Simulation summary

Compound & Symmetry & Method & Remark & Result \\
\hline
Cu3GaMg4 & P4/mmm, tetragonal & r2SCAN+SOC & - & density of states within about 0.2 eV of the Fermi level 0.273 states/eV per atom \\
Sr6AuN & C2/m & HSE06 & without LO-TO splitting & highest zone-center phonon 262 cm⁻¹ \\